Computed values

Within HSE06 ΔSCF on r2SCAN+rVV10 geometries, a Mo atom (bonded to 2 O and 2 Cl, and to S of the surface) of intact adsorbed MoO2Cl2 on bare zinc-blende ZnS(110) (coverage 0.82 per nm²) (remark: not checked against measurements; less sure, as electrons probably drifted into a level that the hole pulls down; less sure for a transition metal in a compound) is found to have a core-level Mo 3d5/2 binding-energy shift (relative to Mo bonded to 2 O and 2 Cl in gaseous MoO2Cl2) of -1.98 eV.

Within r2SCAN ΔSCF on r2SCAN+rVV10 geometries, a Mo atom (in C12H31MoN4, which has no bond to the surface; bonded to 4 N) of reacted Mo(NtBu)2(NMe2)2 (turned into C12H31MoN4 (with H from the slab, with no bond to the surface)) on Ru(0001) with 1 ML of H in fcc sites (coverage 0.63 per nm²) (remark: not checked against measurements; other products may be lower; a charge-transfer final state, so the main line may lie higher; less sure for a transition metal in a compound) is found to have a core-level Mo 3d5/2 binding-energy shift (relative to Mo bonded to 4 N in gaseous Mo(NtBu)2(NMe2)2, after adding the adsorbate-free surface's work function) of 0.21 eV and a final-state (screening) part of the Mo 3d5/2 shift (relative to Mo bonded to 4 N in gaseous Mo(NtBu)2(NMe2)2, after adding the adsorbate-free surface's work function) of -2.15 eV.

Within PBEsol ΔSCF on r2SCAN+rVV10 geometries, a Mo atom (bonded to 6 C) of intact adsorbed Mo(CO)6 on ZnO(0001) (wurtzite, hydroxylated, 5.6 bridging OH/nm²) (coverage 0.92 per nm²) (remark: not checked against measurements; the slab has an unscreened polarization field; a bond of the surface opens; less sure for a transition metal in a compound) is found to have a core-level Mo 3d5/2 binding-energy shift (relative to Mo bonded to 6 C in gaseous hexacarbonylmolybdenum) of -3.80 eV.

A Mo atom (in Cl2MoO2; bonded to 2 O and 2 Cl, and to Ge of the surface) of reacted MoO2Cl2 (inserted into a surface Ge-Ge bond) on Ge(100)-(2×1), with one H on each dimer atom (coverage 0.78 per nm²) was studied in PBEsol ΔSCF on r2SCAN+rVV10 geometries (remark: not checked against measurements; other products may be lower; less sure, as electrons probably drifted into a level that the hole pulls down; less sure for a transition metal in a compound), where its core-level Mo 3d5/2 binding-energy shift (relative to Mo bonded to 2 O and 2 Cl in gaseous MoO2Cl2) equals -3.83 eV.